First-principles data

Within rVV10, Al2B2N3Sb [P-6m2] is found to have a density of electronic states g(E) within roughly 0.2 eV on either side of the Fermi level of 0.521 states/eV per atom.

Within DFT-PBEsol, Ni4ZnO5 [Immm] (-1.5% biaxial strain parallel to (001)) is found to have a density of electronic states g(E) within roughly 0.2 eV on either side of the Fermi level of 0.664 states/eV per atom, a spin polarization around the Fermi energy of -17.82 %, a largest local magnetic moment (spin contribution) of 1.311 μB, a strain energy Es of 2.365 meV atom⁻¹ and a mean in-plane normal stress in the tension-positive convention of -2.564 GPa.